formula, case, functional, remark, result
amorphous Y2Si2O7, "reaction Si-O + HF → Si-F + H-O of one molecule with one Si-O bond, at one 1.58 Å bond picked for a low transition state, with the attacked Si bonded to 4 O, and the leaving O to 1 Si and 2 Y at angles of 99° and 158° to the bond", PBE0-D3(BJ) on r²SCAN+rVV10 geometries, the same calculation in r2SCAN+rVV10 missed its lab check on reaction energies; a learned potential made the glass; other bonds change too; the search is unsure in glasses with a metal; the molecule splits at another bond first; the attacked bond doesn't fully break, E(product) − E(empty glass) − E(free molecule) -0.37 eV
the reaction MoO2I2* + BH2* → MoO2I* + BH2I* on Mo(111), -, optB88-vdW//rev-vdW-DF2, this method puts whole depositions too far uphill; a bond is so stretched that an adsorbate may be little more than its pieces; a pose with a barely broken bond is lower, reaction energy at infinite separation of the adsorbed species 3.48 eV